Compound, System, Functional, Remark, Result
substitutional Ru on Ni sites at the (110) twin boundary of MnP-type NiSi, "on the Ni site under the strongest compression, 1 solute/0.68 nm²", DFT-r2SCAN, not checked against measurements, segregation energy from a substitutional site in bulk NiSi (negative if bound) 0.01 eV
antiferrodistortive SrTiO3, "substitutional aluminum on the titanium site, charge -1, atom: Ti with 6 O at 1.90 to 2.05 Å, 3.8 Å from the defect", HSE06 ΔSCF on r2SCAN geometries, "such values missed their lab check, which had only other elements", core-level Ti 2p binding-energy shift (relative to the perfect crystal) -0.08 eV
4H-SiC, "nitrogen interstitial defect, 4H polytype, charge 0, spin 1/2, about Cs symmetry, nucleus: Si with 1 N at 1.71 Å and 3 C at 1.84 to 1.91 Å, 2.52 Å from the atom with the most spin, mean of 2 alike", PBEsol on HSE06 geometries, -, net spin on the atom (in its Voronoi cell) 0.025 electrons
polar orthorhombic (Pca21) Hf0.5Zr0.5O2 with Al on 18.8% of the cation sites and compensating vacancies on 4.69% of the O sites, "stress-free, one quasi-random Hf13Zr13Al6O61 cell", DFT-PBEsol, not checked against measurements, mean optical permittivity 4.94